With r²SCAN, we obtain for Dy3BeCrS7 (space group #173) a main component Vzz of the EFG tensor at Be of 0.111 ×10²¹ V/m², a beryllium electric field gradient (EFG) asymmetry parameter of 0.00, an unsigned quadrupole coupling constant (QCC) of Be of 0.142 MHz, a highest ν_NQR(Be) of 0.071 MHz, a main component Vzz of the EFG tensor at Cr of -1.07 ×10²¹ V/m² and a chromium electric field gradient (EFG) asymmetry parameter of 0.00.
With r2SCAN+rVV10, we obtain for C30H32Cl2Cu2N6O2S2 (space group #12) a main component Vzz of the EFG tensor at Cl of -6.60 ×10²¹ V/m², a chlorine electric field gradient (EFG) asymmetry parameter of 0.34, an unsigned quadrupole coupling constant (QCC) of Cl of 13.0 MHz and a highest ν_NQR(Cl) of 6.65 MHz.
With r²SCAN, we obtain for Mg2RhIn2 (space group #141) an optical dielectric constant (real part, 633 nm) of -8.9 and an imaginary dielectric function ε2(633 nm) of 17.
With r²SCAN, we obtain for Nb3Rh3Pd2 (space group #47) an unscreened Drude plasma energy of 4.46 eV, a lowest unscreened intraband plasma energy over electric-field directions of 3.54 eV, a lowest plasmon frequency of 9.79 eV, a plasmonic quality factor −ε1/ε2 at 633 nm of 0.16, a solar absorptance αs (opaque) of 34 % and a luminous transmittance of a 10 nm thick film of 12 %.
Calculations on B1 CeN with r²SCAN yield a R(450 nm) of 36 %, a R(550 nm) of 30 %, a R(633 nm) of 22 % and a R(650 nm) of 22 %.
With r²SCAN, we obtain for Li2HPO4 (space group #31) an average Bader volume per Li atom of 3.1 Å^3, an average Bader volume per H atom of 2.2 Å^3, an average Bader volume per P atom of 2.8 Å^3 and an average Bader volume per O atom of 16.9 Å^3.
With r²SCAN, we obtain for YAgZn (space group #194) a R(450 nm) of 43 %, a R(550 nm) of 67 %, a R(633 nm) of 74 % and a R(650 nm) of 74 %.
With r²SCAN, we obtain for Bi6ZrO12 (space group R-3) an average Bader volume per Bi atom of 17.8 Å^3, an average Bader volume per Zr atom of 10.3 Å^3 and an average Bader volume per O atom of 14.5 Å^3.
With r²SCAN, we obtain for Nb3V3Sb2 (space group #155) a Fermi-level DOS projected onto Nb 4d orbitals (per eV per Nb atom) of 0.34, a Fermi-level DOS projected onto V 3d orbitals (per eV per V atom) of 0.71, a Fermi-level DOS projected onto Sb 5s orbitals (per eV per Sb atom) of 0.003 and a Fermi-level DOS projected onto Sb 5p orbitals (per eV per Sb atom) of 0.021.
With r2SCAN+rVV10, we obtain for BaScBi2 (space group C2/m) a density of states at the Fermi level with spin-orbit coupling of 0.30 per eV per atom.
With r²SCAN, we obtain for ScHfIrCu (space group #216) a density of states at the Fermi level with spin-orbit coupling of 0.65 per eV per atom and an E_coh with spin-orbit coupling of 5.77 eV/atom.
With r2SCAN+rVV10, we obtain for Ba2CoIr (space group #160) a mean atoms-in-molecules (AIM) charge on Ba of 0.86 e, a mean atoms-in-molecules (AIM) charge on Co of -0.17 e and a mean atoms-in-molecules (AIM) charge on Ir of -1.45 e.